{"formula": "erbium orthovanadate (ErVO₄)", "sg": "I4₁/amd, No. 141", "case": "(110) surface plane, outermost layer 2 O, subsurface ErV", "xc": "r²SCAN", "E_surf [J/m^2]": 0.96}